Computed values

Formula, Space group, Theory, Remark, Heat of formation [eV per atom]
WReTe4, Cmm2, rMS-RPBEl, doubtful: it includes the strain energy of another functional's geometry, 0.02